Simulation summary

compound; symmetry; theory; remark; result
YMnNiGe2; I-4m2; r²SCAN; -; "log-log slope of magnetic moment versus volume 0.41; bulk modulus (K) 111 GPa"
MgCu4Sn-type GdMgNi4; -; r²SCAN; -; "log-log slope of magnetic moment versus volume 0.38; bulk modulus (K) 131 GPa"
La4Mn3Sb8; I-42m; r2SCAN+rVV10; -; "log-log slope of magnetic moment versus volume 0.29; bulk modulus (K) 57.7 GPa"
Y3ZnSi3; Imm2; r²SCAN; -; "log-log slope of magnetic moment versus volume -0.77; bulk modulus (K) 89.9 GPa"
EuZn2Si2; I4/mmm; r²SCAN; -; "log-log slope of magnetic moment versus volume -0.02; bulk modulus (K) 75.9 GPa"
Er2Fe3Si5; P4/mnc; r²SCAN; 4f moments left out; "log-log slope of magnetic moment versus volume 8.94; bulk modulus (K) 139 GPa"
V2Fe5; I4/mmm; r²SCAN; -; "log-log slope of magnetic moment versus volume 1.33; bulk modulus (K) 155 GPa"
HfNiRhPd; Pmmm; r²SCAN; -; "log-log slope of magnetic moment versus volume 1.68; bulk modulus (K) 206 GPa"
Ti6PtSb; Pm-3; r²SCAN; -; "log-log slope of magnetic moment versus volume 11.9; bulk modulus (K) 142 GPa"
LaMgMnSi2; I-4m2; r²SCAN; -; "log-log slope of magnetic moment versus volume 0.52; bulk modulus (K) 78.6 GPa"
FeCo7; Cmmm; r²SCAN; -; "log-log slope of magnetic moment versus volume 0.42; bulk modulus (K) 208 GPa"
Sr3InGa; Cmcm; r²SCAN; -; log-log slope of magnetic moment versus volume 2.40
Ca2La2Y; P-3m1; r²SCAN; -; "log-log slope of magnetic moment versus volume 0.63; bulk modulus (K) 23.6 GPa"
Ni13Pd2; P-1; r²SCAN; -; "log-log slope of magnetic moment versus volume 0.66; bulk modulus (K) 200 GPa"
Ca5Ga3; I4/mcm; r²SCAN; -; "log-log slope of magnetic moment versus volume 0.66; bulk modulus (K) 32.9 GPa"
V3CoNi4; I4/mmm; r²SCAN; -; "log-log slope of magnetic moment versus volume 2.24; bulk modulus (K) 219 GPa"
Y2RhGeSi; C2/m; r²SCAN; -; "log-log slope of magnetic moment versus volume -1.05; bulk modulus (K) 104 GPa"
FeNi4Pt4; I4/mmm; r²SCAN; -; "log-log slope of magnetic moment versus volume 0.56; bulk modulus (K) 232 GPa"
Fe2RhSi; F-43m; r²SCAN; -; "log-log slope of magnetic moment versus volume 0.68; bulk modulus (K) 222 GPa"
TiCuAl; Cmcm; r²SCAN; -; "log-log slope of magnetic moment versus volume 4.42; bulk modulus (K) 135 GPa"
Ba5ZnAl5; P-6m2; r²SCAN; -; "log-log slope of magnetic moment versus volume 0.16; bulk modulus (K) 27.1 GPa"
Y2FeAgC; P4/mmm; r²SCAN; -; "log-log slope of magnetic moment versus volume 1.13; bulk modulus (K) 98.2 GPa"
Y4CSb2; I4/mmm; r2SCAN+rVV10; -; "log-log slope of magnetic moment versus volume -1.81; bulk modulus (K) 74.8 GPa"
AgAl2Se4; I-4; r2SCAN+rVV10; -; "log-log slope of magnetic moment versus volume 2.19; bulk modulus (K) 36.4 GPa"